Calculated properties

compound, symmetry, theory, lowest optical phonon at the zone centre (negative if imaginary) [cm⁻¹]
strontium cadmium silicide Sr2CdSi, Amm2, HSE, 78.30